Calculated properties

Formula & Case & Functional & Si-F Wiberg bond order (bond to the leaving group) & Intrinsic atomic orbital charge on the central Si [e] & Intrinsic atomic orbital charge on the leaving F [e] & Si-O Wiberg bond order (forming bond) \\
\hline
the first transition state in the aqueous cleavage of the Si-F bond of Si(OH)3-F by OH⁻ & 1 further explicit water, etchant at 1 mol/L, associative path; at this point: Si-O forms and H transfer & ωB97M-V/SMD//B3LYP-D4 & 0.57 & 1.96 & -0.62 & 0.16 \\